Simulation summary

compound	case	method	remark	shortest O–Hf bond length [Å]	maximum O–Hf bond length [Å]	O–Hf(ads) bond length [Å]
hydroxylated m-HfO₂(1̄11) with terminal and bridging OH coverages of 2.3 and 2.3 nm⁻²	surface O atom (bonded to 3 Hf, and to Hf of the adsorbate; 1.0 Å below the adsorbate-free surface's top heavy atom) beside the adsorbed product of the step O-H* + O-Hf(NEtMe)3* → (O)2Hf(NEtMe)2* + HNEtMe (earlier: Hf(NEtMe)4 binds at O-H and loses NEtMe as HNEtMe), adsorbed at an areal density of 0.76/nm²	r2SCAN+rVV10	the product may have lower forms	2.07	2.47	2.30